Computed values

DFT-LDA gives a Zn2IrMg(100) slab [I4/mmm] (7.6 Å film) (remark: doubtful) a DOS within ~0.2 eV of EF of 0.514 states/eV per atom.
r²SCAN gives a neutral Ta vacancy (VTa) in Ta2Ba3O7 [I4/mmm] (24-atom cell) a DOS within ~0.4 eV of EF of 0.351 states/eV per atom.
HSE predicts that a VAl2O5(001) slab [Cmcm] (9.6 Å film) has a computed band gap Eg of 3.43 eV.
r²SCAN predicts that a Pd3W(100) slab [Pmmn] (4.5 Å film) has a work function φ of 5.09 eV.
Experiment gives AgCl (Fm-3m) an electron affinity of 3 eV. r²SCAN gives the (11-20) surface of AgCl [R3m] (4.2 Å film) an E_vac − E_CBM of 3.80 eV.
AM05 gives a V2TaN(001) slab [C2/m] (11.3 Å film) a DOS within ~0.2 eV of EF of 0.789 states/eV per atom, a spin polarization near the Fermi level of -13.93 % and a highest spin magnetic moment among all atomic sites of 1.438 Bohr magnetons.
MACE-MPA-0+D3(BJ) (machine-learned potential) predicts that a sheet of IrPS3Se [C2/m] (1 layer) has a cleavage energy of 0.35 J m⁻².
r²SCAN gives a neutral Sn-on-Ge antisite (site 1 of 2) in La8Ge5Sn [I-4] (28-atom cell, from the pure elements) a defect formation energy of 0.24 eV.
vdW-DF-C09 predicts that the (110) surface of HfTiMoNi [P4mm] (11.2 Å film) has a γ_surf of 2.62 J m⁻².
DFT-LDA predicts that CuSe2Cl [P21/c] has a directional harmonic mean hole mass ⟨1/mh*⟩⁻¹ of 1.159 m₀.
HSE12s predicts that the (111) surface of WO2 [Fm-3m] (14.1 Å film) has a DOS within ~0.2 eV of EF of 1.168 states/eV per atom.
r2SCAN+D3(BJ)-ATM gives neutral interstitial N (N_i) in InNb6Ta [Pm-3] (32-atom cell) a DOS within ~0.4 eV of EF of 0.825 states/eV per atom.